Simulation summary

Crystal & Space group & System & Theory & Remark & Result \\
\hline
LuAlHfO$_5$ & Amm2 & - & DFT-PBEsol & - & volume 12.9 Å³ per atom \\
FeMnSSe & R3m & +2.4% (10$\bar{1}$0) biaxial strain, out-of-plane dimension fixed & vdW-DF & doubtful & density of states within about 0.2 eV of the Fermi level 0.484 states/eV per atom; spin polarisation near the Fermi level 55.14 % \\